1. magnesium platinum copper boride Mg₂Pt₄Cu₂B (space group I4/mmm, tetragonal): r2SCAN real permittivity ε′ at 633 nm 1.3, imaginary part of the dielectric function at 633 nm 16
2. Mg-Ni-Bi compound Mg₁₄NiBi (space group P6̄m2, hexagonal): r2SCAN real permittivity ε′ at 633 nm -27, imaginary part of the dielectric function at 633 nm 25